[Ru(HPO₄)(H₂O)₅]⁺ cation in water, octahedral, doublet, ligand bound by 1 phosphoryl O, protonated at phosphoryl O; ligand, in any protonation state: phosphate by ωB97M-V/SMD//B3LYP-D4 with no outer waters → HOMO energy -9.766 eV, E(LUMO) (may correspond to a diffuse state) -1.149 eV, ΔE_solv (continuum model) -507.1 kJ mol⁻¹, dipole moment about the center of mass 24.38 D
[Au(NH₃)(OH)] in aqueous solution, S = 0 state in a linear coordination environment by ωB97M-V/SMD//B3LYP-D4 with no outer waters → HOMO energy -9.484 eV, E(LUMO) (may correspond to a diffuse state) 1.083 eV, ΔE_solv (continuum model) -91.9 kJ mol⁻¹, electric dipole moment 10.53 D
aqueous [Au(NH3)3(OH)]²⁺, square planar, singlet by ωB97M-V/SMD//B3LYP-D4 with no outer waters → HOMO energy -11.116 eV, E(LUMO) (may correspond to a diffuse state) -0.909 eV, ΔE_solv (continuum model) -951.2 kJ mol⁻¹, dipole moment about the center of mass 9.41 D
[Al(C₆H₄O₂)(OH)(H₂O)₃] in aqueous solution, octahedral, singlet, ligand bound by 2 phenolic O; ligand, in any protonation state: catecholate by ωB97M-V/SMD//B3LYP-D4 with no outer waters → HOMO energy -7.442 eV, E(LUMO) (may correspond to a diffuse state) 0.542 eV, ΔE_solv (continuum model) -158.0 kJ mol⁻¹, electric dipole moment 9.20 D
[Y(C₂O₄)(H₂O)₇]⁺ cation in water, tricapped trigonal prismatic, singlet, ligand bound by 2 carboxyl O; ligand, in any protonation state: oxalate by ωB97M-V/SMD//B3LYP-D4 with no outer waters → HOMO energy -9.694 eV, E(LUMO) (may correspond to a diffuse state) 0.408 eV, ΔE_solv (continuum model) -610.4 kJ mol⁻¹, dipole moment about the center of mass 32.29 D
aqueous [Ta(C6H5O)(OH)4(H2O)], octahedral, singlet, ligand bound by 1 phenolic O; ligand, in any protonation state: phenolate by ωB97M-V/SMD//B3LYP-D4 with no outer waters → HOMO energy -8.569 eV, E(LUMO) (may correspond to a diffuse state) 0.735 eV, ΔE_solv (continuum model) -120.9 kJ mol⁻¹, electric dipole moment 8.01 D
[B(HPO₄)(OH)₂]- (solvent: water), trigonal planar, singlet, ligand bound by 1 phosphoryl O, protonated at phosphoryl O; ligand, in any protonation state: phosphate by ωB97M-V/SMD//B3LYP-D4 with no outer waters → HOMO energy -10.405 eV, E(LUMO) (may correspond to a diffuse state) 0.678 eV, ΔE_solv (continuum model) -283.6 kJ mol⁻¹, dipole moment about the center of mass 6.91 D
aqueous [Ba(C2H4O7P2)(H2O)6]²⁻, distorted capped square antiprismatic, singlet, ligand bound by 3 phosphoryl O, protonated at alcohol O; ligand, in any protonation state: 1-hydroxyethane-1,1-diphosphonate by ωB97M-V/SMD//B3LYP-D4 with no outer waters → HOMO energy -8.884 eV, E(LUMO) (may correspond to a diffuse state) 0.395 eV, ΔE_solv (continuum model) -1245.7 kJ mol⁻¹, dipole moment about the center of mass 44.32 D